{"compound": "orthorhombic RbFeCl3·2H2O", "space_group": "Pcca", "method": "r²SCAN+U", "remark": "elastically unstable", "C11 [GPa]": 57.5, "C12 [GPa]": 11.2, "C13 [GPa]": 14.8, "C22 [GPa]": 31.3, "C23 [GPa]": 9.9, "C33 [GPa]": 36.5}